amorphous Al0.8Sc0.2O1.5 on 4H-SiC by r2SCAN with hybrid band edges (remark: a learned potential made the glass; this method failed a lab check: barrier for electrons) -> ΔE_c (barrier for electrons) 1.216 eV
Im-3m W(111) on a R-3m SnSb2Te4(0001) substrate by r2SCAN+rVV10 with HSE06 band edges (remark: this method failed a lab check: a barrier's change between two metals on one substrate) -> φ_Bn -0.34 eV, φ_Bp 0.56 eV
R-3c Ni3C(11-23) on a Pnnm FeAs2(010) substrate by r2SCAN+rVV10 with HSE06 band edges (remark: this method failed a lab check: a barrier's change between two metals on one substrate) -> φ_Bn 0.38 eV, φ_Bp 0.94 eV
4H-SiC with a ZrO2 overlayer by r2SCAN with hybrid band edges (remark: a learned potential made the glass; this method failed a lab check: barrier for electrons) -> ΔE_c (barrier for electrons) 0.266 eV [measured: the interface of ZrO2 with SiC (4H): conduction band offset = 1.6 eV (ZrO2's edge is the higher)]
Pm-3m ErMg(100) on a Pnma LaRhO3(100) substrate by r2SCAN+rVV10 with HSE06 band edges (remark: this method failed a lab check: a barrier's change between two metals on one substrate; 4f levels left out) -> φ_Bn 0.34 eV, φ_Bp 1.81 eV
interface between Re(0001) and tetragonal zirconia-structured ZrO2(001) by r2SCAN+rVV10 with HSE06 band edges -> φ_Bn 1.39 eV